Simulation summary

[HISS] Zr4NiZn3 (P4/mmm): density of states within about 0.2 eV of the Fermi level = 0.657 states/eV per atom